We ran r2SCAN on ScP in P63/mmc and found that its optical dielectric constant (real part, 633 nm) is 9.6 and its imaginary relative permittivity (2nk) at 633 nm is 14.
We ran r2SCAN on La2PdSi in P2_1/m, No. 11 and found that its optical dielectric constant (real part, 633 nm) is 1.5 and its imaginary relative permittivity (2nk) at 633 nm is 18.
When Sr4Zn2Ga in R-3m, No. 166 is calculated with r2SCAN, the optical dielectric constant (real part, 633 nm) is -7.7 and the imaginary relative permittivity (2nk) at 633 nm is 9.7.
We ran r2SCAN on MgAg6Ga in P-1, No. 2 and found that its optical dielectric constant (real part, 633 nm) is -20 and its imaginary relative permittivity (2nk) at 633 nm is 8.4.
We ran r2SCAN on Sc3Cu2Ga9 in Immm, No. 71 and found that its optical dielectric constant (real part, 633 nm) is 2.5 and its imaginary relative permittivity (2nk) at 633 nm is 34.
We ran r2SCAN on Mg2Ir5SiB2 in P4/mbm and found that its optical dielectric constant (real part, 633 nm) is 8.2 and its imaginary relative permittivity (2nk) at 633 nm is 14.
We ran r2SCAN on Mg3RhAg2 in P4/mmm, No. 123 and found that its optical dielectric constant (real part, 633 nm) is -15 and its imaginary relative permittivity (2nk) at 633 nm is 11.
When SrLa2GaN in P4/mmm, No. 123 is calculated with r2SCAN+rVV10, the optical dielectric constant (real part, 633 nm) is 1.8 and the imaginary relative permittivity (2nk) at 633 nm is 19.
When Nb2Ni3Ge in P63/mmc is calculated with r2SCAN, the optical dielectric constant (real part, 633 nm) is -1.1 and the imaginary relative permittivity (2nk) at 633 nm is 25.
We ran r2SCAN on La5Au3Al17 in I4mm, No. 107 and found that its optical dielectric constant (real part, 633 nm) is -3.4 and its imaginary relative permittivity (2nk) at 633 nm is 26.
We ran r2SCAN on Y4PdAl3 in P4/mmm, No. 123 and found that its optical dielectric constant (real part, 633 nm) is -3.0 and its imaginary relative permittivity (2nk) at 633 nm is 28.
We ran r2SCAN on NiIrSi2 in Pmm2 and found that its optical dielectric constant (real part, 633 nm) is 13 and its imaginary relative permittivity (2nk) at 633 nm is 15.